Calculated properties

Q: What does r2SCAN+U+rVV10 give for monoclinic Ti2KCl6 [C2/m]?
A: The average volume per atom is 26.9 Å³ per atom.

Q: What does r²SCAN give for orthorhombic CoHf3C [Cmcm]?
A: The average volume per atom is 16.0 Å³ per atom.

Q: What does r²SCAN give for orthorhombic InIrRuY2 [Imm2]?
A: The average volume per atom is 21.5 Å³ per atom.

Task: estimate the r²SCAN result for trigonal Zr10GeSb6 [P-31m].
Answer: average volume per atom 21.8 Å³ per atom